Zn3Bi (space group P-3, trigonal) | r2SCAN+rVV10 | density 8.63 g/cm³ | energy above competing phases 21 meV/atom | cohesive energy 1.88 eV/atom | states at Fermi level 0.25 per eV per atom
BaLaMnF7 (space group Pc) | r2SCAN+U | density 5.28 g/cm³ | energy above competing phases 33 meV/atom
ordered Sc0.8In0.2N (space group C2/m, monoclinic) | r2SCAN | density 5.21 g/cm³ | energy above competing phases 58 meV/atom | cohesive energy 5.95 eV/atom
LuIrO4 (space group Pnma, orthorhombic) | r2SCAN | density 9.33 g/cm³ | energy above competing phases 58 meV/atom | cohesive energy 5.85 eV/atom
CrRu2Rh2 (space group I4/mmm) | r2SCAN | density 11.28 g/cm³ | energy above competing phases 63 meV/atom | cohesive energy 5.42 eV/atom | states at Fermi level 0.80 per eV per atom
K6PbMgSc4S12 (space group P-1) | HSE06 | density 3.04 g/cm³
β-PbO (space group Pbcm) | r2SCAN+rVV10 | density 9.64 g/cm³ | cohesive energy 4.24 eV/atom [experiment: density = 9.6 g/cm³ (β, orthorhombic (massicot)), cohesive energy = 3.4134 eV per atom (yellow, 0 K)]
MnFe6In5O18 (space group Pnnm) | r2SCAN+U+rVV10 | density 6.01 g/cm³ | energy above competing phases 31 meV/atom
K2Fe2VO5(PO4) (space group C2/m, monoclinic) | r2SCAN+U | density 3.14 g/cm³ | energy above competing phases 19 meV/atom
Li2V3AlC28S8 (space group R-3, rhombohedral) | r2SCAN | density 2.56 g/cm³ | energy above competing phases 59 meV/atom | cohesive energy 6.50 eV/atom | states at Fermi level 0.10 per eV per atom
VSi (space group P21/m, monoclinic) | r2SCAN | density 4.88 g/cm³ | cohesive energy 4.93 eV/atom | states at Fermi level 0.531 per eV per atom
ordered Rb0.5Li0.5FeO2 (space group P21/c, monoclinic) | r2SCAN+U | density 3.67 g/cm³ | energy above competing phases 47 meV/atom